When Zr4IrGa [I422, #97] is calculated with PET-OMAD-S (machine-learned potential), the elastic constant C44 is 37.68 GPa, the Poisson's ratio (Hill average) is 0.408, the longitudinal speed of sound in a polycrystal is 4.071 km/s, the transverse speed of sound in a polycrystal is 1.607 km/s and the elastic Debye temperature is 201.8 K.

We ran vdW-DF2 on a neutral La vacancy in La2Cr2CSi2 [I4/mmm] (35-atom cell) and found that its density of states within about 0.4 eV of the Fermi level is 0.820 states/eV per atom.

When Ca2Au3Al4Si2 [Cmmm, #65] is calculated with vdW-DF-cx (remark: doubtful: it includes the strain energy of another functional's geometry), the energy of formation is -0.58 eV per atom.

We ran MS1 on the Zn_Li defect in LiCa2NTe [P4/mmm, #123] (site fraction 1/6) (remark: doubtful: it includes the strain energy of another functional's geometry) and found that its substitution energy is 1.13 eV.

We ran r2SCAN meta-GGA on the As_Ga^× defect (site 1 of 4) in In3Ga4AsSb6 [P1, #1] (pure-element reservoirs, 28-atom supercell) and found that its defect formation energy is 1.54 eV.

We ran r²SCAN+rVV10 on ScZrBi [I4/mmm] and found that its density of states within about 0.4 eV of the Fermi level is 0.901 states/eV per atom.

When a neutral O interstitial in PbZrO3 [Imma] (30-atom cell, from the pure elements) is calculated with SOGGA (remark: doubtful: it includes the strain energy of another functional's geometry), the defect formation energy is 2.63 eV.

We ran DFT (PBEsol) on a (100)-oriented Pt8Ge surface [I4/mmm, #139] (12.4 Å slab) and found that its density of states within about 0.2 eV of the Fermi level is 1.057 states/eV per atom.

When LaMnAl3 [Pm-3m, #221] is calculated with HSE06 hybrid DFT, the density of states within about 0.4 eV of the Fermi level is 0.254 states/eV per atom.

When the Si_Sb defect in IrSbTe [P213, #198] (site fraction 1/8) is calculated with mBJ, the calculated widest gap near the Fermi level is 0.873 eV and the calculated gap between filled and empty levels is 0.000 eV.

We ran r2SCAN meta-GGA on a (100) film of AgIn (thickness t ≈ 13 Å (ordered-cell indices)) and found that its density of states within about 0.2 eV of the Fermi level is 0.368 states/eV per atom.

We ran r²SCAN+rVV10 on a (001)-oriented VNiGe surface [P21/m, #11] (13.4 Å slab) and found that its surface energy is 2.91 J/m².